Simulation summary

According to PBEsol, CaCoNiBi2 in I-4m2 has a magnetic moment per atom of 0.19 μB/atom.

At the optB88-vdW level, ZrSe₂ in P3̄m1, No. 164 shows an elastic stiffness coefficient c33 of 47.58 GPa, an elastic stiffness coefficient c44 of 14.67 GPa and a Poisson's ratio (Hill) of 0.230.

At the PBEsol level, Al₂LuYO₆ in I4̄2m, No. 121 shows a calculated energy gap of 3.75 eV.

At the PET-OMat-S (machine-learned potential) level, Suzuki-type CoLi₆Cl₈ ((001) biaxial strain, ε = -3.6%) shows a strain-induced change in total energy of 8.643 meV atom⁻¹ and an average in-plane stress (σ_xx + σ_yy)/2 (tensile > 0) of -2.359 GPa.

At the PBE level, HfZrO₄ in P4̄m2, No. 115 (remark: doubtful) shows a static dielectric constant of 137.8. Measurements on Hf0.5Zr0.5O2 (alloy, mixed orthorhombic/tetragonal) find a static permittivity of 61 (298 K, 10 nm ALD film, oxygen-deficient (0.1 s ozone dose), 1 kHz, zero bias, small-signal capacitance).

According to r²SCAN+rVV10, LiF₂ in Cmce, No. 64 has a DOS near E_F (about ±0.4 eV) of 0.153 states/eV per atom and a highest zone-center phonon frequency of the computed cell of 494.0 cm⁻¹.

At the EAM (force field) level, Cu3Au-type AuAg₃ shows an average volume per atom of 16.8 Å3/atom.

At the rSCAN level, WMo5 in P2/m (remark: doubtful: it includes the strain energy of another functional's geometry) shows a formation energy of 0.01 eV per atom.

At the PBEsol level, GeSi₃O₈ in Immm, No. 71 ((001) biaxial strain, ε = +0.75%) shows a distance from Si to its farthest first-shell neighbor of 1.864 Å and a relative change in the (001) interplanar spacing of -0.223 %.

According to r²SCAN, VTa₃O₁₀ in Amm2, No. 38 ((001) biaxial strain, ε = +0.8%) has a distance from Ta to its farthest first-shell neighbor of 2.026 Å and a relative change in the (001) interplanar spacing of -0.506 %.

At the PET-MAD-S 1.6 (machine-learned potential) level, Li2TaNbO6 in R3 (+1.6% uniaxial strain along [11-20]) shows a strain-induced change in total energy of 1.538 meV atom⁻¹ and a uniaxial stress (+ tensile, − compressive) of 2.879 GPa.

According to PET-OMat-S (machine-learned potential), Ni₂Co₂RuFe in Pm, No. 6 (uniaxial [010] strain of +1%) has a strain-induced change in total energy of 0.739 meV atom⁻¹ and a uniaxial stress (+ tensile, − compressive) of 2.049 GPa.

According to r²SCANh, Hf2ZrGeO8 in P-4m2 (at 1.5 GPa) has a calculated energy gap of 2.23 eV.

At the LDA level, MgLa₃ in Pm3̄m, No. 221 shows an average volume per atom of 31.9 Å3/atom.

At the revTPSS level, Zr6HfGeO16 in C2 (remark: doubtful: it includes the strain energy of another functional's geometry) shows a formation energy of -3.24 eV per atom.

At the HSE06@PBE level, ZnCdLi₂F₆ in R3, No. 146 ((112̄0) biaxial strain, ε = -1.5%) shows a calculated E_g^dir of 6.314 eV.

According to PBEsol, CGeSi₄ in Imm2, No. 44 (uniaxial [100] strain of -1.5%) has a calculated energy gap of 0.00 eV.

According to r²SCAN+D3(BJ), BiSbSe₂Te in R3m, No. 160 has a m_e* of 0.15 m_0.

According to PBEsol, Al₃ScN₄ in P3m1, No. 156 (at a pressure of 16 GPa) has a m_e* of 0.84 m_0.

At the rev-vdW-DF2 level, ReSnS₂Te₂ in P3m1, No. 156 shows a calculated energy gap of 0.00 eV.

According to PET-OMat-S (machine-learned potential), Pd₃Ti in Pm3̄m, No. 221 (fixed TiRh₃ cell) (remark: without LO-TO splitting) has a maximum zone-center phonon frequency (no LO-TO splitting) of 238 cm⁻¹.

At the PBEsol level, dreyerite (VBiO₄) shows a calculated energy gap of 2.50 eV.

At the PBEsol level, Ni₃Pd₄Co₃ in Cm, No. 8 (uniaxial [100] strain of -0.8%) shows a magnetic moment per atom of 0.89 μB/atom.

At the r²SCAN level, Mg₂SeTe in R3m, No. 160 shows a bulk modulus B of 42 GPa.